{"compound": "Ga6N3P2As", "space_group": "P3m1", "system": "+2.4% biaxial strain in the (0001) plane, other dimensions held", "method": "PET-OMat-S (machine-learned potential)", "strain energy [meV atom⁻¹]": 11.85, "average in-plane stress (tensile positive) [GPa]": 4.521}
{"compound": "Ge2 O8 Si1 Zr1", "space_group": "Cmmm, orthorhombic", "system": "(001) biaxial strain, ε = -1.6%", "method": "rigid-ion Morse (force field)", "strain energy [meV atom⁻¹]": 8.738, "average in-plane stress (tensile positive) [GPa]": -9.039}
{"compound": "Ni5 Pt1 Si3", "space_group": "Amm2, orthorhombic", "system": "(001) biaxial strain, ε = -1.2%", "method": "PET-OMat-S (machine-learned potential)", "remark": "doubtful: it relaxed to a cell whose proportions differ from the given one's by over 8%", "strain energy [meV atom⁻¹]": 2.523, "average in-plane stress (tensile positive) [GPa]": -2.772}
{"compound": "Mg1 Nb1 O6 Ta1", "space_group": "P-421m, tetragonal", "system": "uniaxial [001] strain of -2.4%", "method": "MACE-MPA-0 (machine-learned potential)", "strain energy [meV atom⁻¹]": 6.982, "uniaxial stress σ (positive in tension) [GPa]": -7.961}
{"compound": "As1 Ga2 In2 P3", "space_group": "R3m, rhombohedral", "system": "(0001) biaxial strain, ε = +1.5%", "method": "GFN1-xTB (tight binding)", "strain energy [meV atom⁻¹]": 4.139, "average in-plane stress (tensile positive) [GPa]": 1.785}
{"compound": "Cu", "system": "(001) biaxial strain, ε = -0.8%", "method": "GFN1-xTB (tight binding)", "strain energy [meV atom⁻¹]": 0.228, "average in-plane stress (tensile positive) [GPa]": -0.350}
{"compound": "ordered Sn0.125Si0.875", "space_group": "Pm, monoclinic", "system": "(001) biaxial strain, ε = +1%", "method": "GFN1-xTB (tight binding)", "strain energy [meV atom⁻¹]": 2.209, "average in-plane stress (tensile positive) [GPa]": 1.544}
{"compound": "C1 N2 Ti3", "space_group": "P-3m1, trigonal", "system": "(11-20) plane strained biaxially by +1.5%, remaining dimensions unchanged", "method": "GFN1-xTB (tight binding)", "strain energy [meV atom⁻¹]": 7.999, "average in-plane stress (tensile positive) [GPa]": 7.984}
{"compound": "w-BN", "system": "(10-10) plane strained biaxially by -3%, remaining dimensions unchanged", "method": "PBE", "strain energy [meV atom⁻¹]": 36.99, "average in-plane stress (tensile positive) [GPa]": -34.83}
{"compound": "ordered Mg0.75Zn0.25O", "space_group": "Pm-3m, cubic", "system": "uniaxial [110] strain of -0.5%", "method": "PET-OMat-S (machine-learned potential)", "strain energy [meV atom⁻¹]": 0.213, "uniaxial stress σ (positive in tension) [GPa]": -1.363}
{"compound": "Hg1 S4 Sn1 Zn1", "space_group": "I-4, tetragonal", "system": "uniaxial [110] strain of -1.5%", "method": "PBEsol", "strain energy [meV atom⁻¹]": 0.767, "uniaxial stress σ (positive in tension) [GPa]": -0.628}
{"compound": "Ag2 Bi1 O6 P1", "space_group": "R3, rhombohedral", "system": "uniaxial [0001] strain of +2.4%", "method": "SevenNet-l3i5 (machine-learned potential)", "strain energy [meV atom⁻¹]": 1.176, "uniaxial stress σ (positive in tension) [GPa]": 1.215}
{"compound": "Co1 Mn1 Ni2", "space_group": "Pmmm, orthorhombic", "system": "[001] axis strained by +1%, remaining dimensions unchanged", "method": "CHGNet 0.3.0 (machine-learned potential)", "strain energy [meV atom⁻¹]": 0.936, "uniaxial stress σ (positive in tension) [GPa]": 2.431}
{"compound": "Al3 Ni1 Ru2", "space_group": "Cmmm, orthorhombic", "system": "(001) biaxial strain, ε = -0.75%", "method": "SevenNet-l3i5 (machine-learned potential)", "strain energy [meV atom⁻¹]": 1.286, "average in-plane stress (tensile positive) [GPa]": -2.061}
{"compound": "Ge1 In6 N8 Zn1", "space_group": "P3m1, trigonal", "system": "shear strain of +1.12% between the [1-100] and [0001] directions", "method": "PBE", "strain energy [meV atom⁻¹]": 0.298, "shear stress [GPa]": 0.576}
{"compound": "Ge3 N8 Si2 Sn1", "space_group": "Pm, monoclinic", "system": "uniaxial [100] strain of -1.5%", "method": "MACE-MPA-0 (machine-learned potential)", "strain energy [meV atom⁻¹]": 1.511, "uniaxial stress σ (positive in tension) [GPa]": -2.578}